Simulation summary

* 6-atom copper nucleus on the clean RuAl(110) surface, lowest heaped or upright form: PBEsol shortest Cu-Cu bond length in the cluster 2.35 Å, shortest bond length to surface Al 2.40 Å, Σq_Bader over the cluster atoms -0.92 e, μ$_{spin}$(cluster), Hirshfeld 0.0 μ_B, cluster/support interaction energy with the isolated cluster kept at its adsorbed geometry (positive for attraction) 10.69 eV
* Cu_6/1T-SnS$_2$ (monolayer), lowest flat-lying form: r2SCAN+rVV10 (remark: the flat form isn't level) shortest Cu-Cu bond length in the cluster 2.32 Å, shortest bond length to surface S 2.16 Å, Σq_Bader over the cluster atoms 1.49 e, μ$_{spin}$(cluster), Hirshfeld 0.0 μ_B, cluster/support interaction energy with the isolated cluster kept at its adsorbed geometry (positive for attraction) 6.66 eV
* 3-atom copper nucleus on α-cristobalite SiO$_2$(101) bearing 4.9 single (non-geminal) silanols per nm², lowest heaped or upright form: r2SCAN+rVV10 (remark: may include a change of the surface itself) shortest Cu-Cu bond length in the cluster 2.23 Å, shortest bond length to surface O 1.98 Å, Σq_Bader over the cluster atoms 0.08 e, μ$_{spin}$(cluster), Hirshfeld 0.7 μ_B, cluster/support interaction energy with the isolated cluster kept at its adsorbed geometry (positive for attraction) 1.55 eV
* 5-atom Cu cluster on Ru(0001), with a full layer of H in fcc hollows, lowest flat-lying form: r2SCAN+rVV10 shortest Cu-Cu bond length in the cluster 2.42 Å, shortest bond length to surface H 1.89 Å, Σq_Bader over the cluster atoms 0.96 e, μ$_{spin}$(cluster), Hirshfeld 0.0 μ_B, cluster/support interaction energy with the isolated cluster kept at its adsorbed geometry (positive for attraction) 7.51 eV
* a 3-atom Cu cluster on monolayer WSe2, lowest heaped or upright form: r2SCAN+rVV10 (remark: the program warned about an electronic state) shortest Cu-Cu bond length in the cluster 2.28 Å, shortest bond length to surface Se 2.39 Å, Σq_Bader over the cluster atoms 0.39 e, μ$_{spin}$(cluster), Hirshfeld 0.3 μ_B, cluster/support interaction energy with the isolated cluster kept at its adsorbed geometry (positive for attraction) 2.17 eV
* Cu_3 on TiN(111) whose next N layer is fully replaced by NH, lowest flat-lying form: r2SCAN+rVV10 (remark: a lower flat form between the capping groups may have been missed; an idealized termination) shortest Cu-Cu bond length in the cluster 2.26 Å, shortest bond length to surface H 2.17 Å, Σq_Bader over the cluster atoms -0.38 e, μ$_{spin}$(cluster), Hirshfeld 0.0 μ_B, cluster/support interaction energy with the isolated cluster kept at its adsorbed geometry (positive for attraction) 1.75 eV
* Cu4 cluster adsorbed on the clean (-111) surface of monoclinic HfO$_2$, lowest heaped or upright form: r2SCAN+rVV10 shortest Cu-Cu bond length in the cluster 2.25 Å, shortest bond length to surface O 1.86 Å, Σq_Bader over the cluster atoms 0.14 e, μ$_{spin}$(cluster), Hirshfeld 0.0 μ_B, cluster/support interaction energy with the isolated cluster kept at its adsorbed geometry (positive for attraction) 4.31 eV
* a 6-atom Cu cluster on bare cubic TaN(100), distorted, lowest flat-lying form: PBEsol (remark: a soft, vacancy-free slab, unlike the real crystal; the flat form isn't level) shortest Cu-Cu bond length in the cluster 2.36 Å, shortest bond length to surface N 1.98 Å, Σq_Bader over the cluster atoms -0.52 e, μ$_{spin}$(cluster), Hirshfeld 0.0 μ_B, cluster/support interaction energy with the isolated cluster kept at its adsorbed geometry (positive for attraction) 6.89 eV
* Cu_6/Si(100)-(2×1) with each dimer capped by one NH$_2$ and one H, all NH$_2$ groups lying along one side of the row, lowest flat-lying form: r2SCAN+rVV10 (remark: an atom lies within the surface; the flat form isn't level) shortest Cu-Cu bond length in the cluster 2.30 Å, shortest bond length to surface H 1.74 Å, Σq_Bader over the cluster atoms 0.11 e, μ$_{spin}$(cluster), Hirshfeld 0.0 μ_B, cluster/support interaction energy with the isolated cluster kept at its adsorbed geometry (positive for attraction) 7.68 eV
* 5-atom Cu cluster on bare Si0.5Ge0.5(100), with buckled dimers (p(2×2)), lowest flat-lying form: r2SCAN+rVV10 shortest Cu-Cu bond length in the cluster 2.39 Å, shortest bond length to surface Si 2.28 Å, Σq_Bader over the cluster atoms 0.22 e, μ$_{spin}$(cluster), Hirshfeld 0.0 μ_B, cluster/support interaction energy with the isolated cluster kept at its adsorbed geometry (positive for attraction) 9.61 eV
* 5-atom copper nucleus on the clean NiAl(110) surface, lowest flat-lying form: r2SCAN+rVV10 shortest Cu-Cu bond length in the cluster 2.46 Å, shortest bond length to surface Ni 2.30 Å, Σq_Bader over the cluster atoms -1.45 e, μ$_{spin}$(cluster), Hirshfeld 0.0 μ_B, cluster/support interaction energy with the isolated cluster kept at its adsorbed geometry (positive for attraction) 9.73 eV
* adsorbed copper cluster of 6 atoms on the clean W-terminated WC(0001) surface, lowest flat-lying form: r2SCAN+rVV10 shortest Cu-Cu bond length in the cluster 2.52 Å, shortest bond length to surface W 2.41 Å, Σq_Bader over the cluster atoms -1.41 e, μ$_{spin}$(cluster), Hirshfeld 0.0 μ_B, cluster/support interaction energy with the isolated cluster kept at its adsorbed geometry (positive for attraction) 13.40 eV
* 4-atom copper cluster on the (110) surface of molybdenum, lowest heaped or upright form: r2SCAN+rVV10 shortest Cu-Cu bond length in the cluster 2.36 Å, shortest bond length to surface Mo 2.51 Å, Σq_Bader over the cluster atoms -0.74 e, μ$_{spin}$(cluster), Hirshfeld 0.0 μ_B, cluster/support interaction energy with the isolated cluster kept at its adsorbed geometry (positive for attraction) 8.97 eV
* cluster of 6 Cu atoms on the bare (010) surface of α-MoO$_3$, lowest flat-lying form: r2SCAN+rVV10 (remark: may include a change of the surface itself) shortest Cu-Cu bond length in the cluster 2.29 Å, shortest bond length to surface O 1.83 Å, Σq_Bader over the cluster atoms 2.21 e, μ$_{spin}$(cluster), Hirshfeld 0.0 μ_B, cluster/support interaction energy with the isolated cluster kept at its adsorbed geometry (positive for attraction) 7.65 eV
* 3-atom copper cluster on the (110) surface of tungsten, lowest flat-lying form: r2SCAN+rVV10 shortest Cu-Cu bond length in the cluster 2.52 Å, shortest bond length to surface W 2.49 Å, Σq_Bader over the cluster atoms -0.71 e, μ$_{spin}$(cluster), Hirshfeld 0.0 μ_B, cluster/support interaction energy with the isolated cluster kept at its adsorbed geometry (positive for attraction) 9.15 eV
* Cu_3/β-Mo$_2$N(001) (bare surface), lowest heaped or upright form: PBEsol shortest Cu-Cu bond length in the cluster 2.28 Å, shortest bond length to surface N 1.94 Å, Σq_Bader over the cluster atoms 0.14 e, μ$_{spin}$(cluster), Hirshfeld 0.0 μ_B, cluster/support interaction energy with the isolated cluster kept at its adsorbed geometry (positive for attraction) 4.32 eV
* Cu_2/β-Si$_3$N$_4$(0001) (bare surface), lowest flat-lying form: r2SCAN+rVV10 (remark: the surface is metastable, as it has a lower form) shortest Cu-Cu bond length in the cluster 2.59 Å, shortest bond length to surface N 1.92 Å, Σq_Bader over the cluster atoms 0.58 e, μ$_{spin}$(cluster), Hirshfeld 0.0 μ_B, cluster/support interaction energy with the isolated cluster kept at its adsorbed geometry (positive for attraction) 5.62 eV
* 2-atom copper cluster on the (111) surface of iridium, lowest flat-lying form: r2SCAN+rVV10 shortest Cu-Cu bond length in the cluster 2.55 Å, shortest bond length to surface Ir 2.47 Å, Σq_Bader over the cluster atoms 0.46 e, μ$_{spin}$(cluster), Hirshfeld 0.0 μ_B, cluster/support interaction energy with the isolated cluster kept at its adsorbed geometry (positive for attraction) 5.60 eV
* 5-atom copper cluster on the (0001) surface of titanium, lowest flat-lying form: PBEsol (remark: the program warned about an electronic state; the slab's magnetism may be an artefact) shortest Cu-Cu bond length in the cluster 2.54 Å, shortest bond length to surface Ti 2.38 Å, μ$_{spin}$(cluster), Hirshfeld 0.0 μ_B, cluster/support interaction energy with the isolated cluster kept at its adsorbed geometry (positive for attraction) 13.21 eV